At the r2SCAN level, a (010)-oriented surface of InTlF₃ [C2/m] (8.7 Å film) shows an ionization potential of 5.68 eV. According to vdW-DF3-opt2, VMo4Si3 [I4/mcm] (remark: doubtful: it includes the strain energy of another functional's geometry) has a formation energy of -0.45 eV per atom. At the HISS level, a sheet of Bi2Sb2S3Se3 [Pmc21] (2 layers) shows a computed band gap of 1.75 eV. According to r2SCAN, ScS [P6₃/mmc] has a lattice constant a of 3.641 Å and a lattice constant c of 12.37 Å.